First-principles data

When rhombohedral ordered In₀.₂₅Al₀.₇₅P₀.₂₅As₀.₇₅(11-20) (#160) (8.1 Å slab) is calculated with HSE06, the calculated min. direct gap is 2.228 eV.
We ran r2SCAN+rVV10 on monoclinic Cr₂Y₂CSi₂(100) (#12) (4.3 Å slab) and found that its workfunction is 3.9 eV.